Within a mean-field microkinetic model on r2SCAN+rVV10//rev-vdW-DF2 (worse than guessing on published processes), thermal ALD of RuAl on Al/Ru-terminated RuAl(110) from Ru(acac)2(CO)2, then AlH3(N(CH3)3) (doses: 10 Pa for 2 s then 100 Pa for 10 s, with 5 s purges, acac: acetylacetonate) (remark: this model missed its lab check; the model has no sink for the precursor's carbon, so any that stays limits growth; the slab's lower magnetic state isn't used; the cycles deposit an excess of the co-reactant's metal, with solid Al2O3 favoured; the co-reactant alone keeps depositing its own metal) is found to have a net growth per cycle (GPC) of Al at 100 °C of 2.1e+06 atoms/nm², a net growth per cycle (GPC) of Ru at 100 °C of 0.00 atoms/nm², a net growth per cycle (GPC) of Al at 200 °C of 1.1e+07 atoms/nm² and a net growth per cycle (GPC) of Ru at 200 °C of 0.00 atoms/nm².
Within a mean-field microkinetic model on r2SCAN+rVV10//rev-vdW-DF2 (worse than guessing on published processes), ZrI$_{4}$/Al(CH$_{3}$)$_{3}$ thermal ALD of ZrAl$_{3}$ on Al-terminated D023-ZrAl$_{3}$(110) (doses: 10 Pa for 2 s then 100 Pa for 10 s, with 5 s purges) (remark: this model missed its lab check; saturation is unsure, as dense layers rebuild the surface; no growth of ZrAl3, with solid C favoured; that may be false, as this functional puts deposition too far uphill; the co-reactant alone keeps depositing its own metal) is found to have a net growth per cycle (GPC) of Al at 300 °C of 0.77 atoms/nm² and a net growth per cycle (GPC) of Zr at 300 °C of 0.00 atoms/nm².
thermal ALD of CuAl on Al/Cu-terminated η2-CuAl(001) (axes b < c < a) from [Cu(iPr-amd)]2, then AlI3, then H2 (doses: 10 Pa for 2 s then 100 Pa for 10 s then 100 Pa for 10 s, with 5 s purges, iPr-amd: N,N'-diisopropylacetamidinate) was studied in a mean-field microkinetic model on optB88-vdW//rev-vdW-DF2 (worse than guessing on published processes) (remark: this model missed its lab check; growth from the precursor alone may be false; the precursor already loosens a ligand as it lands; the model has no sink for the precursor's carbon, so any that stays limits growth; no growth of CuAl, with solid C favoured; that may be false, as this functional puts deposition too far uphill), where its net growth per cycle (GPC) of Al at 300 °C equals 0.00 atoms/nm² and its net growth per cycle (GPC) of Cu at 300 °C equals 0.0059 atoms/nm².